Calculated properties

Crystal  System  Method  Remark  Minimum As-Mo distance from the solute [angstrom]  Minimum As-Si distance from the solute [angstrom]  Minimum As-N distance from the solute [angstrom]  net Bader charge of the As solute [e]  Site volume of the As solute from Voronoi tessellation [Å³]
As substituting for Si at the coincidence interface of tetragonal MoSi2(110) with β-Si3N4(0001)  most energetically favourable site, 1 impurity atom per 0.53 nm², cell matching 3:1, misorientation 29.9°, strain on Si3N4 3.1%/2.8%  r2SCAN  an idealized interface, with no sites tried inside the Si3N4  2.57  2.63  3.15  -0.48  16.5